Computed values

PdAg2 (I4/mmm) by GGA-PBEsol -> phonon-limited resistivity at 300 K along the best direction 2.04 μΩ cm, ratio of the highest to the lowest resistivity by direction 1.02, phonon-limited resistivity at 77 K by Ziman's formula 0.36 μΩ cm, rise of the phonon-limited resistivity with temperature at 300 K 0.354 % per K, Drude lifetime of the electrons at 300 K 45.6 fs, plasma energy in PBEsol 7.19 eV
Ba2 N1 Na3 (P-3m1) by r²SCAN -> phonon-limited resistivity at 300 K along the best direction 13.66 μΩ cm, ratio of the highest to the lowest resistivity by direction 10.66, phonon-limited resistivity at 77 K by Ziman's formula in r2SCAN 3.69 μΩ cm, rise of the phonon-limited resistivity with temperature at 300 K in r2SCAN 0.35 % per K, Drude lifetime of the electrons at 300 K in r2SCAN 21.3 fs, plasma energy in r2SCAN 3.43 eV
Ca2YbTl2H2 (I4/mmm) by GGA-PBEsol -> phonon-limited resistivity at 300 K along the best direction 15.29 μΩ cm, ratio of the highest to the lowest resistivity by direction 3.56, phonon-limited resistivity at 77 K by Ziman's formula 4.57 μΩ cm, rise of the phonon-limited resistivity with temperature at 300 K 0.35 % per K, Drude lifetime of the electrons at 300 K 13.1 fs, plasma energy in PBEsol 4.31 eV
Bi1 Sb1 Yb1 (Cmcm) by GGA-PBEsol -> phonon-limited resistivity at 300 K along the best direction 15.55 μΩ cm, ratio of the highest to the lowest resistivity by direction 3.67, phonon-limited resistivity at 77 K by Ziman's formula 4.89 μΩ cm, rise of the phonon-limited resistivity with temperature at 300 K 0.34 % per K, Drude lifetime of the electrons at 300 K 11.1 fs, plasma energy in PBEsol 4.46 eV
Cu1 H2 Rh1 (R-3m) by GGA-PBEsol -> phonon-limited resistivity at 300 K along the best direction 12.79 μΩ cm, ratio of the highest to the lowest resistivity by direction 1.01, phonon-limited resistivity at 77 K by Ziman's formula 1.69 μΩ cm, rise of the phonon-limited resistivity with temperature at 300 K 0.49 % per K, Drude lifetime of the electrons at 300 K 11.5 fs, plasma energy in PBEsol 5.77 eV
Ga2 Th1 (I4_1/amd) by GGA-PBEsol -> phonon-limited resistivity at 300 K along the best direction 27.62 μΩ cm, ratio of the highest to the lowest resistivity by direction 1.13, phonon-limited resistivity at 77 K by Ziman's formula 5.46 μΩ cm, rise of the phonon-limited resistivity with temperature at 300 K 0.35 % per K, Drude lifetime of the electrons at 300 K 64.2 fs, plasma energy in PBEsol 1.63 eV
Be2 Pt1 Rh1 (Fm-3m) by GGA-PBEsol -> phonon-limited resistivity at 300 K along the best direction 2.66 μΩ cm, ratio of the highest to the lowest resistivity by direction 1.00, phonon-limited resistivity at 77 K by Ziman's formula 0.27 μΩ cm, rise of the phonon-limited resistivity with temperature at 300 K 0.43 % per K, Drude lifetime of the electrons at 300 K 34.4 fs, plasma energy in PBEsol 7.31 eV
Ag2 Sc2 Tc1 (I4/mmm) by r²SCAN -> phonon-limited resistivity at 300 K along the best direction 10.80 μΩ cm, ratio of the highest to the lowest resistivity by direction 5.14, phonon-limited resistivity at 77 K by Ziman's formula in r2SCAN 3.86 μΩ cm, rise of the phonon-limited resistivity with temperature at 300 K in r2SCAN 0.36 % per K, Drude lifetime of the electrons at 300 K in r2SCAN 11.6 fs, plasma energy in r2SCAN 4.26 eV
F2 N1 Sc2 (P-3m1) by GGA-PBEsol -> phonon-limited resistivity at 300 K along the best direction 16.16 μΩ cm, ratio of the highest to the lowest resistivity by direction 333.03, phonon-limited resistivity at 77 K by Ziman's formula 1.25 μΩ cm, rise of the phonon-limited resistivity with temperature at 300 K 0.45 % per K, Drude lifetime of the electrons at 300 K 13.0 fs, plasma energy in PBEsol 3.94 eV
Ca1 F1 Ni1 P1 (P4/nmm) by GGA-PBEsol -> phonon-limited resistivity at 300 K along the best direction 24.12 μΩ cm, ratio of the highest to the lowest resistivity by direction 265.89, resistivity at 300 K of a square wire 8 nm wide 32.0 μΩ cm
YAuSiH (P-3m1) by GGA-PBEsol -> phonon-limited resistivity at 300 K along the best direction 29.73 μΩ cm, ratio of the highest to the lowest resistivity by direction 1.31, phonon-limited resistivity at 77 K by Ziman's formula 6.07 μΩ cm, rise of the phonon-limited resistivity with temperature at 300 K 0.378 % per K, Drude lifetime of the electrons at 300 K 9.6 fs, plasma energy in PBEsol 3.80 eV
S1 Si1 Ti1 (P4/nmm) by GGA-PBEsol -> phonon-limited resistivity at 300 K along the best direction 19.03 μΩ cm, ratio of the highest to the lowest resistivity by direction 5.43, phonon-limited resistivity at 77 K by Ziman's formula 1.60 μΩ cm, rise of the phonon-limited resistivity with temperature at 300 K 0.43 % per K, Drude lifetime of the electrons at 300 K 29.7 fs, plasma energy in PBEsol 2.51 eV
ordered Na0.5Li0.5Au2 (F-43m) by GGA-PBEsol -> phonon-limited resistivity at 300 K along the best direction 11.23 μΩ cm, ratio of the highest to the lowest resistivity by direction 1.00, phonon-limited resistivity at 77 K by Ziman's formula 2.46 μΩ cm, rise of the phonon-limited resistivity with temperature at 300 K 0.34 % per K, Drude lifetime of the electrons at 300 K 13.1 fs, plasma energy in PBEsol 5.76 eV
Ag1 Pd1 Th4 (I422) by r²SCAN -> phonon-limited resistivity at 300 K along the best direction 46.00 μΩ cm
B2 Rh6 Sn5 (P-62m) by r²SCAN -> phonon-limited resistivity at 300 K along the best direction 18.23 μΩ cm
H4 La3 Si1 (P4/mmm) by GGA-PBEsol -> phonon-limited resistivity at 300 K along the best direction 49.82 μΩ cm, ratio of the highest to the lowest resistivity by direction 1.21, phonon-limited resistivity at 77 K by Ziman's formula 10.12 μΩ cm, rise of the phonon-limited resistivity with temperature at 300 K 0.369 % per K, Drude lifetime of the electrons at 300 K 12.8 fs, plasma energy in PBEsol 2.60 eV